{"formula": "ScBN2", "sg": "P3m1", "xc": "rev-vdW-DF2", "calculated direct band gap [eV]": 2.327}